SevenNet-l3i5+D3(BJ) (machine-learned potential) gives a neutral germanium-on-phosphorus antisite defect (Ge(P)) in trigonal NaGeP in P3m1 (72-atom supercell, elemental reference states) a formation energy of 0.6 eV.
r2SCAN gives Ga substituting for B in Sc2Ni6B in Fm-3m (1 in 4) a substitution energy of 1.5 eV.
r2SCAN+D3(BJ) predicts that a neutral arsenic-on-antimony antisite defect (As(Sb)) (next to 1 Al and 3 Ga) in rhombohedral ordered Ga0.5Al0.5As0.5Sb0.5 in R3m (32-atom supercell, elemental reference states) has a formation energy of -0.5 eV.
MS0 gives a neutral Sn-on-Au antisite (next to 1 Au, 1 In and 6 Sn) in PdAu3In3Sn3 in P3m1 (30-atom cell) (remark: doubtful) a density of states within about 0.4 eV of the Fermi level of 0.362 states/eV per atom.
r2SCAN predicts that copper-site silver (Ag(Cu)) in cubic TbCu4In in F-43m (1 of 16 replaced) (remark: doubtful: it includes the strain energy of another functional's geometry) has a substitution energy of 0.3 eV.
HISS gives rhodium-site nickel (Ni(Rh)) in a sheet of RhSbS3 (1 of 8 replaced) (remark: doubtful) an electron affinity of 5.9 eV.
r2SCAN+rVV10 gives germanium-site selenium (Se(Ge)) in hexagonal Bi2Ge3O9 in P63/m (1 of 6 replaced) a substitution energy of 4.3 eV.
HSEsol gives a neutral copper-on-nickel antisite defect (Cu(Ni)) in orthorhombic CuCoNiS4 in Imma (simulation box of 28 atoms) a density of states within about 0.4 eV of the Fermi level of 0.245 states/eV per atom.